elementary step H2O* → OH* + H* on O-covered Rh(211) with 7.5 preadsorbed O atoms per nm², 1.07 nm² cell by RPBE//rev-vdW-DF2 (remark: not checked against measurements) -> energy change of the surface reaction, each species adsorbed on its own 0.31 eV
CH3OH* → CH3* + OH* on CO-precovered Ir(211) (9.1 CO/nm²), 1.09 nm² cell by r2SCAN+rVV10//rev-vdW-DF2 (remark: not checked against measurements) -> energy change of the surface reaction, each species adsorbed on its own 0.40 eV